Computed values

When BaCaTaN3 (barium calcium tantalum nitride) in P2_1/c, #14 is calculated with r²SCAN, the calculated electronic band gap is 2.73 eV.
When the (100) surface plane of Ta2VN5 (tantalum vanadium nitride) in Cmcm, #63 is calculated with r²SCAN, the surface energy γ is 1.13 J m-2.
When Ba3 Fe1 Mo1 O9 W1 in P4mm, #99 is calculated with r²SCAN, the largest atom-resolved magnetic moment is 3.63 Bohr magnetons, the Js is 0.00 T, the magnitude of the spin polarization at the Fermi level is 0.00 % and the energy gain of the FM state over the most stable alternative spin configuration is -170 meV per magnetic atom.
We ran r²SCAN on the (02-21) surface plane of Mg1 O6 Pt1 Te1 in P321, #150 (remark: may be polar) and found that its surface energy γ is 1.55 J m-2.
We ran DD-RSH-CAM with spin-orbit coupling on Ge1 Os1 S1 in Pmn2_1, #31 and found that its calculated lowest direct band-to-band transition energy minus band gap in DD-RSH-CAM is 0.36 eV.
We ran r²SCAN on GeSi3O8 in P3221 and found that its calculated electronic band gap is 5.74 eV.
When Bi1 Sb3 Si1 Te3 in C2/m, #12 is calculated with r2SCAN+rVV10, the bulk elastic modulus is 23 GPa.
We ran AMSET without the carriers' screening of phonons (r2SCAN's bands fitted to HSE06's, with spin-orbit coupling) on Tl2In2Ga2Te9 (thallium indium gallium telluride) in P-4, #81 (temperature: 600, bands: hse06, carriers: electrons, doping: 19) and found that its AMSET electron drift mobility at T = 600 K is 51 cm²/Vs, its electron drift mobility along the second-best axis at T = 600 K from AMSET is 46 cm²/Vs, its fraction of electron scattering due to polar phonons in the pure crystal at 600 K is 98 %, its intrinsic electron–polar-phonon scattering rate at 600 K is 123.5 per ps, its electron mobility at n = 10¹⁹ cm⁻³ and 600 K (AMSET) is 46 cm²/Vs and its electron conductivity σn at 600 K (10¹⁹ electrons/cm³, AMSET) is 74 S/cm.